Calculated properties

## monoclinic HfO2, osmium dopant on a hafnium site, net spin 0 μB at charge -2 and 1 μB at charge -3
DD-r2SCAN results
remark: one charge is never the lowest (negative U)
ΔQ (-2/-3): 17.74 amu^½ Å
maximum ionic displacement between the -2 and -3 charge states: 1.22 Å

## diamond cubic Si (space group Fd-3m), interstitial scandium, net spin 2 μB at charge +1 and 3 μB at charge 0
r2SCAN results
remark: the spin is unsure
ΔQ (+1/0): 0.71 amu^½ Å
maximum ionic displacement between the +1 and 0 charge states: 0.05 Å